Calculated properties

Formula	Symmetry	System	Functional	Remark	Result
ordered Hf$_{0.5}$Zr$_{0.5}$O$_2$	Pc, no. 7	$\mathrm{Y_{Zr}}$–$\mathrm{V_{O}}$ pair, O position, neighbour shell 1 Hf + 2 Zr averaging 2.11 Å, spin moment 1 μB at q = 0, 0 μB at q = -1, metastable at q = -1	HSE06	the pair isn't bound at some charges; such values missed their lab check	reorganisation energy λ for q = 0, starting at the q = -1 equilibrium geometry 0.92 eV; Huang-Rhys parameter for charge state 0, from the relaxed geometry of charge state -1 24; effective phonon energy ħΩ in charge state 0, along the 0/-1 configuration coordinate 31 meV; reorganisation energy λ for q = -1, starting at the q = 0 equilibrium geometry 0.86 eV; Huang-Rhys parameter for charge state -1, from the relaxed geometry of charge state 0 22; effective phonon energy ħΩ in charge state -1, along the 0/-1 configuration coordinate 30 meV
otherwise H-covered Si(001)-2×1	-	reaction PCl3(g) → PCl2* + Cl* (dissociative adsorption) at the two atoms of one dimer (bare Si and bare Si), 2.36 nm² cell	rev-vdW-DF2//r2SCAN+rVV10	not checked against measurements	adsorption energy prior to reaction (negative values indicate binding) -0.90 eV; reaction energy ΔE (separated reactants → product) -2.97 eV